First-principles data

HISS predicts that Ga5Sb2AsS3 [Pmm2] has a calculated smallest direct gap of 1.269 eV. GLLB-SC predicts that SeS [P1] (under biaxial strain of +3% in the (001) plane, other dimensions fixed) has a calculated smallest direct gap of 3.336 eV. HSE06 predicts that Mg2AuInS4 [I-42m] (+2% (001) biaxial strain) has a calculated smallest direct gap of 2.212 eV, a hole mass (harmonic mean over directions) of 0.616 m_e, an energy relative to the unstrained cell of 3.126 meV/atom and a mean in-plane stress, positive in tension of 1.086 GPa. r2SCAN+D3(BJ) predicts that YS2 [C2/m] (lattice fixed to that of LuS2) has a calculated smallest direct gap of 2.339 eV. r2SCANh gives Cu2TiSe2Te [Imm2] (+1.5% (001) biaxial strain) a calculated smallest direct gap of 1.357 eV. evGW0@PBEsol gives Cs2SiF6 [Fm-3m] a calculated smallest direct gap of 11.46 eV. HSE06 gives ordered CdSiSb0.5P0.5As [C2] a calculated smallest direct gap of 1.274 eV. r²SCAN predicts that In4Hf2GeO12 [P1] (on the lattice of In4Hf2SnO12) has a calculated smallest direct gap of 2.732 eV.